DFT results

[r2SCAN] La4Ni2InB6 in R-3m: average volume per atom = 15.9 Å³ per atom
[r2SCAN+rVV10 with HSE06 band edges] F-43m SiGe(110)/P6_3/mmc molybdenum disulfide (0001) heterostructure: valence-band edge of SiGe above that of MoS2 = 0.420 eV, conduction-band edge of SiGe above that of MoS2 = -0.0179 eV
[r2SCAN+rVV10 with HSE06 band edges] CaFI/WSeTe bilayer (remark: this method failed a lab check: barrier for holes): valence-band edge of WSeTe above that of CaFI = 2.41 eV
[r2SCAN] Sr3Ga2O6 in R3: volumetric mass density = 4.62 g/cm^3, energy above the lowest-energy combination of other phases = 33 meV per atom, atomization energy per atom = 5.19 eV per atom